DFT results

the aqueous cleavage of the Si-O bond of SiF3-OSi(OH)3 (a cluster model of SiO2) by water, 4 further explicit waters, in pure water, associative path / r2SCAN-D4/SMD//B3LYP-D4 (remark: this method missed its lab check) / relative Gibbs energy of TS4 (Si-O bond breaking, 25 °C, separated reactants set to zero) 30.2 kJ/mol / G(product complex) − G(separated reactants) at 25 °C 5.2 kJ/mol
acid hydrolytic scission of the B–N bond in B(NH2)2–NHB(NH2)2 by H3O⁺ in water (boron nitride cluster model), 3 additional explicit water molecules, 1 M etchant, associative mechanism / r2SCAN-D4/SMD//B3LYP-D4 (remark: this method missed its lab check; in ωB97M-V/SMD it lies below a neighboring minimum, so is no barrier from that side) / ΔG(isolated reactants → H-transfer TS4) at 25 °C -38.9 kJ/mol / free energy ΔG at 25 °C of transition state 5 (transfer of hydrogen) relative to the free reactants -42.1 kJ/mol
the aqueous cleavage of the Si-N bond of Si(NH2)2(OH)-NH2 (a cluster model of silicon nitride) by H3PO4 with H3O⁺, 3 further explicit waters, etchant at 1 mol/L, its parts already together, associative path / r2SCAN-D4/SMD//B3LYP-D4 (remark: this method missed its lab check; in ωB97M-V/SMD it lies below a neighboring minimum, so is no barrier from that side) / ΔG(isolated reactants → H-transfer TS4) at 25 °C -136.6 kJ/mol
aqueous-phase oxidation of Zn(OH)(H2O)2-TeH (a model cluster for ZnTe) with Br2 at the Zn-Te bond, 3 additional explicit water molecules, 1 M etchant, stepwise oxidation / LC-ωPBE-D3(BJ)/SMD//B3LYP-D4 (remark: this method missed its lab check; the vibrations don't confirm a saddle; includes the metal's uptake of water; the metal may hold too few waters) / Gibbs energy of the fourth transition state relative to the separated reactants (Zn-Br forms and Zn-Te breaks, 25 °C) -149.7 kJ/mol
H2O2-mediated Zr–O bond scission in the ZrO2 model cluster ZrF3-OZr(OH)3 in water without cleavage of the etchant's O–O bond, plus 3 explicit H2O, etchant conc. 1 M, route beginning with attachment of the incoming group to the metal / ωB97M-V/C-PCM//B3LYP-D4 (remark: this method missed its lab check; includes the metal's uptake of water; the metal may hold too few waters; forms with a further bridge, which can be much lower, were left out) / relative Gibbs energy of TS4 (Zr-O bond breaking, 25 °C, separated reactants set to zero) -109.7 kJ/mol
Si–O bond cleavage in SiF3-OSi(OH)3 (a cluster model of SiO2) by HF in aqueous solution, 4 additional explicit water molecules, 1 M etchant, associative mechanism / ωB97M-V/C-PCM//B3LYP-D4 (remark: this method missed its lab check) / relative Gibbs energy of TS4 (Si-O bond breaking, 25 °C, separated reactants set to zero) 20.9 kJ/mol / G(product complex) − G(separated reactants) at 25 °C 17.3 kJ/mol
the aqueous oxidation of the Si-Si bond of SiF3-SiH2SiH3 (a cluster model of silicon) by HO2⁻, 3 further explicit waters, etchant at 1 mol/L, multistep oxidation / PBE0-D3(BJ)/SMD//B3LYP-D4 (remark: this method missed its lab check) / Gibbs energy of the fourth transition state relative to the separated reactants (2 Si-O bonds form, Si-Si breaks, O-O breaks and H transfer, 25 °C) -25.9 kJ/mol / G(product complex) − G(separated reactants) at 25 °C -567.6 kJ/mol